When Al₃B₃N₃Sb₂P [P-62m, No. 189] is calculated with vdW-DF-cx (remark: doubtful: it includes the strain energy of another functional's geometry), the energy of mixing from AlBNP and AlBNSb in the P-6m2 structure is -49.82 meV/atom.